With r2SCAN meta-GGA, we obtain for a neutral N vacancy (site 4 of 6) in Cr3HfTi2N6 [P3m1] (48-atom cell) an electronic density of states near the Fermi level (within about 0.4 eV) of 0.309 states/eV per atom, a DOS spin polarization near E_F of -3.18 %, a total spin magnetic moment of the cell of 31.23 μ_B and a highest spin moment of any atom of 2.575 μ_B.

Calculations on rhombohedral Pt2Cu3Al2 [R3m] with r2SCAN meta-GGA yield an electronic density of states near the Fermi level (within about 0.4 eV) of 0.399 states/eV per atom.

Calculations on orthorhombic TaIrSi [Pnma] with r2SCAN+SOC yield an electronic density of states near the Fermi level (within about 0.4 eV) of 0.273 states/eV per atom.

Calculations on Pb substituting for Al in TaIrAl2 [P4/mmm] (1 in 16) with DFT (PBEsol) yield an electronic density of states near the Fermi level (within about 0.4 eV) of 0.300 states/eV per atom.

Calculations on monoclinic Pd8SnSb2 [C2/m] with HSE06 hybrid DFT yield an electronic density of states near the Fermi level (within about 0.4 eV) of 0.299 states/eV per atom.

With r2SCAN+rVV10+SOC, we obtain for a neutral vacant As site (site 2 of 3) in tetragonal Ba2MgCu3As4 [P-4m2] (30-atom cell) an electronic density of states near the Fermi level (within about 0.4 eV) of 0.195 states/eV per atom.

Calculations on a neutral vacant Nb site in triclinic HfTa4Nb2C7 [P-1] (28-atom cell) with DFT (PBEsol) yield an electronic density of states near the Fermi level (within about 0.4 eV) of 0.264 states/eV per atom.

Calculations on Co5Ni7B4 [P1] with HISS yield an electronic density of states near the Fermi level (within about 0.4 eV) of 0.159 states/eV per atom, a DOS spin polarization near E_F of 19.96 % and a highest spin moment of any atom of 2.278 μ_B.

With r2SCAN+SOC, we obtain for Hg incorporated on the Al sublattice in MoSi2-type Au2Al [I4/mmm] (1 in 9) an electronic density of states near the Fermi level (within about 0.4 eV) of 0.240 states/eV per atom.

With vdW-DF-C09, we obtain for cubic HfZrMoRh [F-43m] an electronic density of states near the Fermi level (within about 0.4 eV) of 0.836 states/eV per atom.

With WC, we obtain for a neutral Zr vacancy (site 2 of 5) in HfZr12Al3 [P4/mmm] (32-atom cell) an electronic density of states near the Fermi level (within about 0.4 eV) of 1.106 states/eV per atom.

With DFT (PBEsol), we obtain for tetragonal La2RhCo3As4 [P-4m2] an electronic density of states near the Fermi level (within about 0.4 eV) of 0.631 states/eV per atom, a DOS spin polarization near E_F of 5.00 %, a Hill shear modulus of 69.77 GPa, an E_Hill of 180.2 GPa, a C11 of 232.6 GPa and a C12 of 80.36 GPa.